DFT results

- orthorhombic Hf0.5Zr0.5O2(100) on amorphous SiO2, Zr atom (bonded to 7 O at 2.05 to 2.45 Å; 2.4 Å from the defect's centre; 4.2 Å into the orthorhombic Hf0.5Zr0.5O2 from the interface) at an O vacancy (charge +2; 3.0 Å into the orthorhombic Hf0.5Zr0.5O2 from the interface) in a stack: r2SCAN ΔSCF on HSE06 geometries (remark: atoms' shifts narrowly missed their lab check; one small model of the interface; the alloy is an ordered stand-in) core-level Zr 3d binding-energy shift (relative to the same atom without the defect) 0.36 eV